| crystal | symmetry | method | result |
|---|---|---|---|
| tetragonal Co₂Si₂Th | I4/mmm, tetragonal | r2SCAN meta-GGA | n(Si 3p) per atom summed over filled states 2.9; occupied Si 3p band center relative to the Fermi level -3.39 eV |
| Cs2PdH6 | Fm-3m | r2SCAN meta-GGA | n(Cs 5p) per atom summed over filled states 6.0; DOS-weighted average of E − E_VBM over occupied Cs 5p states -6.81 eV; n(Pd 4d) per atom summed over filled states 9.0; DOS-weighted average of E − E_VBM over occupied Pd 4d states -2.05 eV; n(H 1s) per atom summed over filled states 1.3; DOS-weighted average of E − E_VBM over occupied H 1s states -1.17 eV |
| orthorhombic C₈H₃ClN₃OS₄ | Pna2₁, orthorhombic | r2SCAN+rVV10 | n(N 2p) per atom summed over filled states 3.4; occupied N 2p band center relative to the Fermi level -5.19 eV; n(S 3p) per atom summed over filled states 3.5; occupied S 3p band center relative to the Fermi level -5.36 eV; n(Cl 3p) per atom summed over filled states 5.0; occupied Cl 3p band center relative to the Fermi level -5.51 eV |
| trigonal Ga₂La₂NiPd₃ | P3m1, trigonal | r2SCAN meta-GGA | n(Pd 4d) per atom summed over filled states 9.2; occupied Pd 4d band center relative to the Fermi level -3.52 eV; n(Ga 4s) per atom summed over filled states 1.2; occupied Ga 4s band center relative to the Fermi level -6.92 eV; n(Ga 4p) per atom summed over filled states 2.2; occupied Ga 4p band center relative to the Fermi level -2.83 eV |
| tetragonal Bi₂CaRh | P4/nmm, tetragonal | r2SCAN+rVV10 | n(Rh 4d) per atom summed over filled states 8.5; occupied Rh 4d band center relative to the Fermi level -2.50 eV; n(Bi 6s) per atom summed over filled states 1.8; occupied Bi 6s band center relative to the Fermi level -11.15 eV; n(Bi 6p) per atom summed over filled states 3.6; occupied Bi 6p band center relative to the Fermi level -2.90 eV |
| orthorhombic GaSn₃Y₄ | Pmm2, orthorhombic | r2SCAN meta-GGA | n(Sn 5s) per atom summed over filled states 1.3; occupied Sn 5s band center relative to the Fermi level -7.72 eV; n(Sn 5p) per atom summed over filled states 3.0; occupied Sn 5p band center relative to the Fermi level -2.50 eV |
| tetragonal IrMg₂Pt₉ | P4/mmm, tetragonal | r2SCAN meta-GGA | n(Ir 5d) per atom summed over filled states 7.9; occupied Ir 5d band center relative to the Fermi level -3.18 eV; n(Pt 5d) per atom summed over filled states 9.0; occupied Pt 5d band center relative to the Fermi level -3.49 eV |
| TmCoGa5 | P4/mmm | r2SCAN meta-GGA | n(Ga 4p) per atom summed over filled states 2.0; occupied Ga 4p band center relative to the Fermi level -3.83 eV |
| hexagonal Ge₃Sc₁₀Te₃ | P6̄2m, hexagonal | r2SCAN meta-GGA | n(Sc 3d) per atom summed over filled states 2.0; occupied Sc 3d band center relative to the Fermi level -1.79 eV; n(Ge 4s) per atom summed over filled states 1.5; occupied Ge 4s band center relative to the Fermi level -8.85 eV; n(Ge 4p) per atom summed over filled states 3.5; occupied Ge 4p band center relative to the Fermi level -2.51 eV |
| cubic Au₃Sb₄Tb₃ | I4̄3d, cubic | r2SCAN meta-GGA | n(Tb 5d) per atom summed over filled states 2.1; DOS-weighted average of E − E_VBM over occupied Tb 5d states -2.60 eV; n(Au 5d) per atom summed over filled states 9.6; DOS-weighted average of E − E_VBM over occupied Au 5d states -5.22 eV; n(Sb 5s) per atom summed over filled states 1.6; DOS-weighted average of E − E_VBM over occupied Sb 5s states -9.21 eV |
| orthorhombic Au₃SnY₄ | Pmm2, orthorhombic | r2SCAN meta-GGA | n(Y 4d) per atom summed over filled states 2.0; occupied Y 4d band center relative to the Fermi level -2.23 eV; n(Au 5d) per atom summed over filled states 9.5; occupied Au 5d band center relative to the Fermi level -5.08 eV; n(Sn 5s) per atom summed over filled states 1.4; occupied Sn 5s band center relative to the Fermi level -7.61 eV |
| orthorhombic PbSr₃Te₄ | Pmmm, orthorhombic | r2SCAN+rVV10 | n(Pb 6s) per atom summed over filled states 2.0; DOS-weighted average of E − E_VBM over occupied Pb 6s states -7.12 eV; n(Pb 6p) per atom summed over filled states 1.7; n(Te 5s) per atom summed over filled states 1.8; DOS-weighted average of E − E_VBM over occupied Te 5s states -9.84 eV; n(Te 5p) per atom summed over filled states 5.2 |
| monoclinic Ga₄MgO₇ | C2/c, monoclinic | r2SCAN meta-GGA | n(Ga 4s) per atom summed over filled states 0.5; DOS-weighted average of E − E_VBM over occupied Ga 4s states -5.36 eV; n(Ga 4p) per atom summed over filled states 0.7; DOS-weighted average of E − E_VBM over occupied Ga 4p states -3.13 eV; n(O 2p) per atom summed over filled states 5.0; DOS-weighted average of E − E_VBM over occupied O 2p states -2.09 eV |
| tetragonal NiPt₂Rh | I4/mmm, tetragonal | r2SCAN meta-GGA | n(Ni 3d) per atom summed over filled states 8.7; occupied Ni 3d band center relative to the Fermi level -1.99 eV; n(Rh 4d) per atom summed over filled states 8.2; occupied Rh 4d band center relative to the Fermi level -2.82 eV; n(Pt 5d) per atom summed over filled states 8.9; occupied Pt 5d band center relative to the Fermi level -3.74 eV |
| tetragonal Ca₂Ge₃Ni₄P | P4̄m2, tetragonal | r2SCAN meta-GGA | n(Ni 3d) per atom summed over filled states 8.9; occupied Ni 3d band center relative to the Fermi level -2.20 eV; n(Ge 4s) per atom summed over filled states 1.6; occupied Ge 4s band center relative to the Fermi level -9.05 eV; n(Ge 4p) per atom summed over filled states 3.3; occupied Ge 4p band center relative to the Fermi level -3.33 eV |
| monoclinic CoIn₂La₆ | C2/m, monoclinic | r2SCAN meta-GGA | n(In 5s) per atom summed over filled states 1.2; occupied In 5s band center relative to the Fermi level -4.94 eV; n(In 5p) per atom summed over filled states 2.3; occupied In 5p band center relative to the Fermi level -0.96 eV |